Calculated properties

compound & space group & system & method & remark & result \\
\hline
ordered WS₁.₅Se₀.₅ & - & free-standing 2D crystal, uniaxial strain of +1.5% parallel to the shortest primitive vector, no Poisson relaxation & PBEsol & - & ⟨dNN⟩ 2.417 Å; separation of the outermost nuclei along the surface normal 3.273 Å; shortest W–neighbor distance in the first coordination shell 2.390 Å; largest W–ligand distance in the first coordination shell 2.530 Å \\
Zn3CdBr8 & - & sheet & r2SCAN & - & ⟨dNN⟩ 2.646 Å; separation of the outermost nuclei along the surface normal 3.012 Å; unit-cell edge length a 7.648 Å; mean bond length between the Cd site and its 6 nearest neighbours 2.754 Å \\
RuNiAl₄ & R3̄m & keeping the RuNiSi₄ lattice & PBE & - & ⟨dNN⟩ 2.379 Å; mean bond length between the Al site and its 10 nearest neighbours 2.635 Å \\
Sc₂GeSiO₇ & Cm & keeping the In₂GeSiO₇ lattice & PBEsol & - & ⟨dNN⟩ 1.771 Å; mean bond length between the Sc site and its 6 nearest neighbours 2.154 Å \\
PdAu & R3̄m & (0001)-plane biaxial strain: +2.4%, cell clamped out of plane & PBEsol & - & ⟨dNN⟩ 2.830 Å; shortest Pd–neighbor distance in the first coordination shell 2.830 Å; largest Pd–ligand distance in the first coordination shell 2.885 Å \\
Ba₂BiNbO₆ & P4/mmm & keeping the Sr₂BiNbO₆ lattice & PBE & - & ⟨dNN⟩ 2.246 Å; mean bond length between the Ba site and its 12 nearest neighbours 3.023 Å \\
ordered Mg₀.₅Zn₀.₅Te & P4̄m2 & (110)-plane biaxial strain: +2.4%, cell clamped out of plane & PBE & - & ⟨dNN⟩ 2.767 Å; shortest Mg–neighbor distance in the first coordination shell 2.847 Å; largest Mg–ligand distance in the first coordination shell 2.847 Å \\
layered LiTiO2 & R-3m & on the lattice of LiGaO2 & PBEsol & - & ⟨dNN⟩ 2.057 Å; mean bond length between the Ti site and its 6 nearest neighbours 2.044 Å \\
Rb2GeSe3 & C2/m & +3% biaxial strain in the (001) plane, other dimensions held & PBEsol & - & ⟨dNN⟩ 2.711 Å; shortest Ge–neighbor distance in the first coordination shell 2.312 Å; largest Ge–ligand distance in the first coordination shell 2.444 Å \\
TlCuZrN₂ & P4̄m2 & keeping the TlCuTiN₂ lattice & PBEsol & - & ⟨dNN⟩ 2.209 Å; mean bond length between the Zr site and its 4 nearest neighbours 2.075 Å \\
Pb₂SnNb₃O₉ & P3̄m1 & (0001)-plane biaxial strain: +1.6%, cell clamped out of plane & r2SCAN & - & ⟨dNN⟩ 2.209 Å; shortest Sn–neighbor distance in the first coordination shell 2.872 Å; largest Sn–ligand distance in the first coordination shell 2.920 Å \\
V5B2Si & I4/mcm & +2% uniaxial strain along [001], other dimensions held & r2SCAN & - & ⟨dNN⟩ 2.185 Å; shortest V–neighbor distance in the first coordination shell 2.237 Å; largest V–ligand distance in the first coordination shell 2.730 Å \\
hexagonal NbB₂ & - & +1.5% [11̄00] uniaxial strain, lateral dimensions fixed & r2SCAN & - & ⟨dNN⟩ 2.013 Å; shortest B–neighbor distance in the first coordination shell 1.796 Å; largest B–ligand distance in the first coordination shell 1.820 Å \\
Cr₃MoO₁₂ & Cmmm & keeping the W₃MoO₁₂ lattice & LDA & doubtful & ⟨dNN⟩ 1.804 Å; mean bond length between the Cr site and its 6 nearest neighbours 1.885 Å \\
Hf3PtSi4 & Pm & on the lattice of Ti3PtSi4 & PBEsol & - & ⟨dNN⟩ 2.455 Å; mean bond length between the Hf site and its 7 nearest neighbours 2.620 Å \\
Cd2ZnSe3 & Imm2 & on the lattice of Cd2ZnS3 & r2SCAN & - & ⟨dNN⟩ 2.413 Å; mean bond length between the Se site and its 4 nearest neighbours 2.476 Å \\